Formula & Case & Theory & Longest distance from Mn to its first shell of neighbours [Å] & Strain normal to the (100) plane [%] \\
\hline
thortveitite-type Mn$_2$P$_2$O$_7$ & ε$_{biax}$ = -1% in the (100) plane & LDA & 2.243 & 0.837 \\